DFT results

compound	case	functional	remark	ΔE_seg for the preferred segregation site, vs an interstitial site in bulk CoSi2 (<0 = bound) [eV]
interstitial N at the coincidence interface of Si-terminated CoSi2(111) with two sheets of graphene	one solute atom per 1.10 nm², matched at 3:7 surface cells, rotated by 10.9°, graphene strained by 0.1% and 0.1%	r²SCAN+rVV10	not checked against measurements; an idealized interface, with no sites tried inside the graphene	-1.18
interstitial O in the Σ11 (113)[1-10] symmetric tilt GB of CaF2-structured CoSi2	area per solute atom of 0.94 nm²	DFT-PBEsol	not checked against measurements	-1.12
interstitial O at the Si-terminated CoSi2(111)–Ta-terminated WC-type TaN(0001) coincidence boundary	one solute atom per 0.86 nm², with TaN strained -2.2% and -2.2% to fit a 7:12 surface-cell match at 10.9° rotation	RPBE	not checked against measurements; an idealized interface, with no sites tried inside the TaN	-1.47
interstitial F at the coincidence interface of Si-terminated CoSi2(111) with bcc Ta(110)	interfacial solute density of one atom per 1.22 nm², 5:8 surface cells in coincidence at 24.7°, tantalum layer strained by 0.5% and -1.5%	DFT (r2SCAN)	not checked against measurements; an idealized interface, with no sites tried inside the Ta	-2.36
interstitial O at the coincidence interface of Si-terminated CoSi2(111) with β-Si3N4(0001)	one solute atom per 0.49 nm², with Si3N4 strained -1.2% and -1.2% to fit a 4:1 surface-cell match at 0° rotation	DFT-PBEsol	not checked against measurements; an idealized interface, with no sites tried inside the Si3N4	-2.15